| formula | symmetry | system | theory | remark | result |
|---|---|---|---|---|---|
| MnTaGaC | P-3m1 | - | HSE | doubtful | lowest optical phonon frequency at Γ (imaginary shown as negative) 73.59 cm⁻¹ |
| Zr4CoPd | P4/mmm | same cell size and shape as Ti4CoPd | r²SCAN | - | lowest optical phonon frequency at Γ (imaginary shown as negative) 91.83 cm⁻¹ |
| Be5Cu | F-43m | - | HSE | - | lowest optical phonon frequency at Γ (imaginary shown as negative) 245.7 cm⁻¹ |
| C6N4 | P21/c | - | HSE06+D3(BJ) | - | lowest optical phonon frequency at Γ (imaginary shown as negative) 32.55 cm⁻¹ |
| Mg3O2Se | Immm | - | GGA-PBEsol | - | lowest optical phonon frequency at Γ (imaginary shown as negative) -195.0 cm⁻¹ |
| Ag5Sn | C2 | - | PET-OMAD-S (machine-learned potential) | - | lowest optical phonon frequency at Γ (imaginary shown as negative) 62.07 cm⁻¹ |
| Sn3Si11 | I-4m2 | - | r²SCAN | - | lowest optical phonon frequency at Γ (imaginary shown as negative) 54.23 cm⁻¹; Tr(κ_L)/3 at 300 K 35.97 W/(m K); κ_lat ⊥ c at 300 K 46.00 W/(m K); mean κ_lat of the monoisotopic crystal at T = 300 K 39.60 W/(m K) |
| Li2BaHfO4 | I-42m | on the lattice of Li2BaTiO4 | r²SCAN | - | lowest optical phonon frequency at Γ (imaginary shown as negative) 134.3 cm⁻¹ |
| ordered Sc0.5Al0.25Ga0.25N | C2/m | (001)-plane biaxial strain: +1.2% | r²SCAN | - | lowest optical phonon frequency at Γ (imaginary shown as negative) 125.6 cm⁻¹; mean clamped-ion dielectric constant 7.587; direction-averaged n(0) 2.754 |
| V2Co | Fmmm | - | GGA-PBEsol | - | lowest optical phonon frequency at Γ (imaginary shown as negative) 162.2 cm⁻¹ |
| InGaAl2N4 | Amm2 | - | r²SCAN | - | lowest optical phonon frequency at Γ (imaginary shown as negative) 115.5 cm⁻¹; Tr(κ_L)/3 at 300 K 81.83 W/(m K); mean κ_lat of the monoisotopic crystal at T = 300 K 83.60 W/(m K) |
| ordered Sn0.5Ge0.5S0.25Te0.75 | R3m | - | GGA-PBEsol | - | lowest optical phonon frequency at Γ (imaginary shown as negative) 41.39 cm⁻¹ |
| ScGaAlN3 | I4mm | pressurized to 7.5 GPa | GGA-PBEsol | - | lowest optical phonon frequency at Γ (imaginary shown as negative) 155.3 cm⁻¹; Tr(κ_L)/3 at 300 K 9.564 W/(m K); κ_lat ⊥ c at 300 K 10.84 W/(m K); κ_L,c(300 K) 7.018 W/(m K); mean κ_lat of the monoisotopic crystal at T = 300 K 9.587 W/(m K) |
| PtFe2 | Fm-3m | - | HSE12s | - | lowest optical phonon frequency at Γ (imaginary shown as negative) 176.8 cm⁻¹ |
| AgHSe | Aem2 | - | rVV10 | - | lowest optical phonon frequency at Γ (imaginary shown as negative) 47.27 cm⁻¹ |
| PtCu3 | Pm-3m | (001)-plane biaxial strain: +1.2% | r²SCAN | - | lowest optical phonon frequency at Γ (imaginary shown as negative) 133.5 cm⁻¹ |